PBEsol run on PdAu4Cu3Sn4 intermetallic in C2/m finished: near-Fermi-level density of states (DOS, window half-width ≈ 0.4 eV) = 0.338 states/eV per atom
PBEsol run on TiCo2Ta intermetallic in P4/mmm, shear strain of +2.4% between the [001] and [110] directions finished: near-Fermi-level density of states (DOS, window half-width ≈ 0.4 eV) = 1.087 states/eV per atom, highest spin magnetic moment among all atomic sites = 0.828 μB, strain energy per atom = 1.757 meV/atom, τ_shear = 1.742 GPa